First-principles data

With DFT (LDA), we obtain for MgCu2Ga in Fm-3m a volume of 13.1 Å³ per atom. With PET-OMat-S (machine-learned potential), we obtain for monoclinic yttrium(III) selenide in No. 12 a volume of 29.1 Å³ per atom. With r2SCAN+D3(BJ), we obtain for hexagonal Br2 H1 Y1 in No. 194 ((0001) in-plane biaxial strain of +1.2%) a volume of 22.5 Å³ per atom. Calculations on monoclinic ordered InP0.5Sb0.5 in No. 8 with DFT-r2SCAN yield a volume of 30.1 Å³ per atom. With DFT-r2SCAN, we obtain for Cd2AgAlTe4 in I-42m a volume of 32.9 Å³ per atom. Calculations on BaCaS2 in P63/mmc with WC yield a volume of 26.7 Å³ per atom. Calculations on Zr2MoAu in Fm-3m (+2% biaxial strain in the (001) plane) with r2SCAN+D3(BJ)-ATM+SOC yield a volume of 19.2 Å³ per atom. With mBEEF, we obtain for hexagonal Zr3Ti3Sn2Si (zirconium titanium tin silicide) in No. 189 a volume of 19.5 Å³ per atom. Calculations on LaAgMgAl4 in P4/mmm with r2SCAN+rVV10 yield a volume of 21.0 Å³ per atom. Calculations on orthorhombic FeRhNi4 intermetallic in No. 38 with DFT-r2SCAN yield a volume of 11.4 Å³ per atom. Calculations on trigonal CsLiHgF6 (cesium lithium mercury fluoride) in No. 156 with DFT-HSE06 yield a volume of 20.7 Å³ per atom. With DFT-r2SCAN, we obtain for monoclinic RbAgGaF6 (rubidium silver gallium fluoride) in No. 5 a volume of 17.7 Å³ per atom. With WC, we obtain for trigonal VMoC (vanadium molybdenum carbide) in No. 157 a volume of 11.5 Å³ per atom. Calculations on orthorhombic TiGaSi (titanium gallium silicide) in No. 63 with DFT (LDA) yield a volume of 14.4 Å³ per atom. Calculations on rhombohedral Ba2AuAs (barium gold arsenide) in No. 166 with DFT-r2SCAN yield a volume of 37.9 Å³ per atom. With OFR2, we obtain for tetragonal K2BaPtO4 (potassium barium platinum oxide) in No. 119 a volume of 17.0 Å³ per atom.